{"compound": "VMnCo4Ge2", "space_group": "Amm2", "system": "no spin", "method": "r2SCAN meta-GGA", "volume [Å³ per atom]": 11.2}
{"compound": "hafnium niobium nitride (HfNbN₂)", "space_group": "P6₃/mmc", "method": "r2SCAN meta-GGA", "volume [Å³ per atom]": 11.2}